First-principles data

Crystal; Space group; Case; Functional; Remark; Result
fluorinated bixbyite In2O3(111), with 3.4 bridging F per nm²; -; etch step *InF + HF(g) → *InF-F + H (on 1 O) (HF splitting its H-F bond), at a site with one In that starts bonded to O at 2.15, O at 2.16, O at 2.20, O at 2.25, O at 2.27 and F at 2.28 Å, 1.78 nm² cell; r2SCAN+rVV10; charges from the smooth valence density; total Bader charge of the atoms that came from the gas (with the products adsorbed) -0.06 e
bare GaN(10-10) surface; -; "surface Ga atom (bonded to 3 N, and to O of the adsorbate; level with the adsorbate-free surface's top heavy atom) beside intact adsorbed CoCp(CO)2, coverage 1.01 per nm²"; HSE06 ΔSCF on r2SCAN+rVV10 geometries; its lab check passed, but had no case like this; core-level Ga 2p3/2 binding-energy shift (relative to the substrate's own line) 0.56 eV
baddeleyite-type hafnium(IV) oxide; -; Ti_Hf-Mg_Hf pair, charge -1, spin 1/2, about C1 symmetry, nucleus: O with 2 Hf at 2.01 to 2.02 Å and 1 Mg at 2.09 Å, 2.7 Å from the atom with the most spin; DD-PBE0 on HSE06 geometries; this charge is never the stable one; "isotropic ¹⁷O hyperfine coupling a -7.38 MHz; axial ¹⁷O hyperfine coupling b (A∥ = a + 2b) -8.25 MHz; quadrupole coupling eQVzz/h of ¹⁷O 1.26 MHz; net spin on the atom (in its Voronoi cell) 0.047 electrons"
hydroxylated α-cristobalite SiO₂(101) (4.9 OH/nm², single silanols); -; etch step (*NH)Si(CH3)3 + HF(g) + H2O(g) → *NH2 + H2O(g) + SiF(CH3)3(g) (HF breaking the last Si-N back bond, with H2O as the proton's relay), 1.63 nm² cell; HSE06-D3(BJ)//r2SCAN+rVV10; "not checked against measurements; a proton is already shared or passed in the adsorbed state"; co-adsorption energy of both molecules before reaction (negative if bound) -1.49 eV
α-aluminum(III) oxide; R-3c; Mg_Al-Ca_Al pair, charge -1, spin 1/2, about C1 symmetry, nucleus: Al with 6 O at 1.85 to 1.98 Å, 1.85 Å from the atom with the most spin; r2SCAN on HSE06 geometries; the isotropic part lacks core polarization; "isotropic ²⁷Al hyperfine coupling a -12.7 MHz; axial ²⁷Al hyperfine coupling b (A∥ = a + 2b) 0.89 MHz"
amorphous mixed oxide of indium, gallium and zinc in the atomic proportions 1:1:2; -; "O atom (bonded to 1 In, 1 Ga and 1 Zn; 3.05 Å from the defect) at an O vacancy holding one H (charge +1; as H on metal; the missing O was bonded to 1 Ga and 3 Zn; nearest metals Zn at 1.8 Å, Zn at 1.8 Å, Zn at 2.2 Å, Ga at 2.7 Å and Zn at 3.3 Å)"; DFT (r2SCAN); "not checked against measurements; a learned potential made the glass; without the cell's charged background, about 0.2 eV higher per unit of positive charge; with the core hole its sign may differ"; "initial-state O 1s binding-energy shift (relative to its element's mean in the defect-free film) -0.04 eV; initial-state O 1s binding-energy shift (relative to the same atom without the defect) 0.05 eV"
CH₃CCH* → CH₂CCH* + H* on Co/Si-terminated CoSi₂(110); -; -; r2SCAN+rVV10//rev-vdW-DF2; not checked against measurements; reaction energy (each species adsorbed separately) 0.56 eV
reaction AlH3(N(CH3)3)* → AlH2(N(CH3)3)* + H* on Al-terminated RuAl(100) precovered with 1.9 dmbd per nm²; -; 1.61 nm² cell, dmbd: 2,3-dimethylbutadiene; harmonic transition-state theory on r2SCAN+rVV10//rev-vdW-DF2; "the same calculation in rev-vdW-DF2 missed its lab check on clean surfaces' barriers; may be too fast, as any rise to the separated fragments isn't counted"; "log10 of the forward rate constant in s⁻¹ (200 °C) 0.3; log10 of the forward rate constant in s⁻¹ (300 °C) 2.6; log10 of the forward rate constant in s⁻¹ (400 °C) 4.2; log10 of the reaction probability per collision from the gas (300 °C, if the layer doesn't block it) 0.0"